Simulation summary

HSE06 predicts that an added F atom (bonded to 1 Si at 1.61 Å; 0.7 Å into the amorphous SiO2 from the Si0.75Ge0.25/SiO2 interface at the channel's lower face) at a Si dangling bond (backed by two Ge and one Si) with added F (charge 0; at the Si0.75Ge0.25/SiO2 interface at the channel's lower face) in a stack of HfO2/SiO2 bilayer on (001)-oriented Si0.75Ge0.25 epitaxially strained to the Si lattice (remark: one small model of the interface; the alloy is an ordered stand-in) has an intrinsic-atomic-orbital (IAO) charge of F (ground state) of -0.53 e. HSE06 predicts that an added F atom (bonded to 2 In at 2.25 to 2.37 Å with an angle of 102°; 1.9 Å into the amorphous InGaZnO4 from the interface) at an O vacancy with added F (charge +1; 1.9 Å into the amorphous InGaZnO4 from the interface) in a stack of a-SiO2/a-InGaZnO4 stack (model 2) (remark: one small model of the interface) has an intrinsic-atomic-orbital (IAO) charge of F (ground state) of -0.60 e.